Calculated properties

amorphous InGaZnO4 of low density (5.24 g/cm³), Ga atom (bonded to 5 O at 1.84 to 2.21 Å), defect-free, quenched sample 1 | HSE06 on r2SCAN geometries (remark: such values missed their lab check; a learned potential made the glass) | ⁷¹Ga quadrupole coupling constant (C_Q): -17.9 MHz